H6Cu3NiO6Cl2 in R-3m, neutral Ar interstitial, 36-atom cell
functional: r²SCAN
density of states within about 0.4 eV of the Fermi level: 0.024 states/eV per atom
spin polarisation near the Fermi level: -44.41 %
net spin moment of the cell: 10 μB
largest spin moment on one atom: 1.696 μB